Compound, Case, Method, Remark, Gallium-71 quadrupolar coupling C_Q [MHz]
amorphous InGaZnO4 quenched at 3 K/ps, "Ga atom (bonded to 4 O at 1.86 to 1.97 Å), quenched structure 5, no defects", HSE06 on r2SCAN geometries, "such values missed their lab check; a learned potential made the glass; the sign means little, as η is near 1", -28.4